Computed values

Formula & Functional & Remark & Formation energy (against SiH4(g), HCl(g) and H2(g)) [eV] \\
\hline
SiHCl adsorbed on Ru(0001) & r2SCAN+rVV10//rev-vdW-DF2 & the same calculation in rev-vdW-DF2 missed its lab check; some starts fell apart, so it may be short-lived & -3.18 \\